Computed values

| Compound | Case | Method | Remark | Infrared intensity (per cell, summed over both in-plane directions) [km/mol] |
|---|---|---|---|---|
| (2×1) Si(001) with H termination everywhere else | band of the rock of BH2 bonded to two Si (mixed with the twist of BH2 bonded to two Si; one mode per cell) at the reacting site after the step B2H6(g) → BH3* + BH3(g) (at the two atoms of one dimer (bare Si and bare Si)), cell area 2.4 nm² | PBEsol | not checked against measurements; the product may have lower forms; rough, from few k-points | 110 |